When a 3-atom titanium nucleus on the clean monoclinic HfO₂(1̄11) surface (lowest flat-lying form) is calculated with r2SCAN+rVV10, the minimum intra-cluster Ti-Ti bond length is 2.52 Å, the d_min(O_surf) is 1.98 Å, the q_B(cluster) is 1.46 e, the cluster net spin magnetic moment from Hirshfeld analysis is 1.9 Bohr magnetons and the adhesion energy from a single-point free-cluster reference at the supported geometry (positive if bound) is 7.29 eV.

We ran r2SCAN+rVV10 on Ti3 cluster adsorbed on clean NiAl(110) (lowest flat-lying form) and found that its minimum intra-cluster Ti-Ti bond length is 2.48 Å, its d_min(Ni_surf) is 2.36 Å, its cluster net spin magnetic moment from Hirshfeld analysis is 3.4 Bohr magnetons and its adhesion energy from a single-point free-cluster reference at the supported geometry (positive if bound) is 8.87 eV.

When a 4-atom Ti cluster on monolayer MoSe2 (lowest heaped or upright form) is calculated with r2SCAN+rVV10, the minimum intra-cluster Ti-Ti bond length is 2.56 Å, the d_min(Se_surf) is 2.40 Å, the q_B(cluster) is 2.39 e, the cluster net spin magnetic moment from Hirshfeld analysis is 2.1 Bohr magnetons and the adhesion energy from a single-point free-cluster reference at the supported geometry (positive if bound) is 5.47 eV.